Crystal & Space group & Case & Functional & Result \\
\hline
Au$_{3}$Lu & - & (100) slab, about 7 Å thick, with palladium in place of the outermost gold & PBEsol & mean nearest-neighbor separation 2.825 angstrom; vertical distance between the top and bottom atoms 4.752 angstrom; first-neighbor distance from a substitutional site to the film's host atoms 2.796 angstrom \\
(11$\bar{2}$0) rhombohedral NbZr$_{3}$N$_{4}$ surface & R$\bar{3}$m, no. 166 & 8.0 Å thick film & r2SCAN & mean nearest-neighbor separation 2.157 angstrom; film thickness (nucleus to nucleus) 6.294 angstrom; minimum interatomic distance 2.062 angstrom \\
(010) monoclinic VTa$_{2}$O$_{6}$ surface & C2/m, no. 12 & 7.4 Å thick film & HSE06 & mean nearest-neighbor separation 1.876 angstrom; film thickness (nucleus to nucleus) 5.959 angstrom; minimum interatomic distance 1.774 angstrom \\
(110) tetragonal AgSc$_{3}$Mg$_{4}$ surface & P4/mmm, no. 123 & 4.9 Å thick film & r2SCAN & mean nearest-neighbor separation 2.945 angstrom; film thickness (nucleus to nucleus) 3.418 angstrom; minimum interatomic distance 2.796 angstrom \\
(100) tetragonal FeVTa$_{6}$ surface & I4/mmm, no. 139 & 8.9 Å thick film & r2SCAN & mean nearest-neighbor separation 2.616 angstrom; film thickness (nucleus to nucleus) 6.625 angstrom; minimum interatomic distance 2.452 angstrom \\
CoNi5 & Cmmm & (100) surface, 10.4 Å film & r2SCAN & mean nearest-neighbor separation 2.416 angstrom; film thickness (nucleus to nucleus) 8.735 angstrom; minimum interatomic distance 2.362 angstrom \\
Rb2K2CdP2 & R-3m & (11-20) surface, 11.6 Å film & HSE06 & mean nearest-neighbor separation 2.890 angstrom; film thickness (nucleus to nucleus) 9.255 angstrom; minimum interatomic distance 2.396 angstrom \\
Sn3CuO4 & Amm2 & sheet, 2 layers & r²SCAN+rVV10 & mean nearest-neighbor separation 2.050 angstrom; vertical distance between the top and bottom atoms 7.235 angstrom; mean layer spacing 4.804 angstrom \\
orthorhombic BiNiZr & Cmcm, no. 63 & two-dimensional (2D) nanosheet, 2L & r²SCAN+D3(BJ) & mean nearest-neighbor separation 2.609 angstrom; vertical distance between the top and bottom atoms 16.67 angstrom; mean layer spacing 9.872 angstrom \\
Sc$_{2}$SiS & - & (11$\bar{2}$0) slab, t$_{film}$ ≈ 7 Å, surface ∥ parent {110}_cubic, outermost Sc → In & PBEsol & mean nearest-neighbor separation 2.537 angstrom; vertical distance between the top and bottom atoms 5.898 angstrom; first-neighbor distance from a substitutional site to the film's host atoms 2.716 angstrom \\
monoclinic ordered HfS$_{0.25}$Se$_{1.5}$Te$_{0.25}$ & Cm, no. 8 & two-dimensional (2D) nanosheet, 2L & HSE06+D3 & mean nearest-neighbor separation 2.642 angstrom; vertical distance between the top and bottom atoms 9.948 angstrom; mean layer spacing 6.486 angstrom \\
(100) monoclinic ordered AgIn$_{0.5}$Ga$_{0.5}$SeTe surface & C2, no. 5 & 12.5 Å thick film & HSE06 & mean nearest-neighbor separation 2.543 angstrom; film thickness (nucleus to nucleus) 13.52 angstrom; minimum interatomic distance 2.413 angstrom \\